{"compound": "wurtzite-derived Zn2PN3", "system": "neutral zinc vacancy defect (v_Zn), μ_Zn at the Zn-rich limit", "method": "r2SCAN+rVV10", "formation energy [eV]": 4.7}
{"compound": "MgHgSeS", "space_group": "R3m", "system": "N on Se's site", "method": "a hydrogen-like model (on r2SCAN+rVV10's band mass)", "remark": "a hydrogen-like estimate", "acceptor level above the VBM [eV]": 0.06, "depth of the defect's deepest level from the nearer band edge [eV]": 0.06}
{"compound": "V3TiC", "space_group": "Pnma", "system": "oxygen interstitial defect (O_i)", "method": "r²SCAN", "O–host binding energy for a single guest atom [eV]": 5.35, "ΔV on adding one O atom [Å3]": 3.2, "O-induced change in net cell magnetic moment (one atom added) [Bohr magnetons]": 0.00}
{"compound": "ordered Sc0.5In0.5N (110)", "space_group": "Pna2_1", "method": "r²SCAN", "E_surf [J/m2]": 1.6}
{"compound": "HgCsBr3", "space_group": "C2/c", "method": "r2SCAN+rVV10", "mass per unit volume [g cm⁻³]": 5.29, "energy above the convex hull of competing phases [meV per atom]": -10, "cohesive energy Ec [eV atom⁻¹]": 2.38}
{"compound": "stannite Cu2HgSiTe4", "space_group": "I-42m", "system": "(001) surface", "method": "r2SCAN+rVV10", "E_surf [J/m2]": 0.5}
{"compound": "Au2BaS2", "space_group": "I4_1/amd", "method": "r2SCAN+rVV10", "net spin moment [Bohr magnetons per atom]": 0.0}
{"compound": "ordered CdGe0.5Si0.5P2", "space_group": "I-4", "method": "the study of doping limits (r2SCAN, against HSE06's band edges)", "n-type pinning energy below the CBM [eV]": 0.277, "p-type doping limit above the VBM [eV]": 0.03}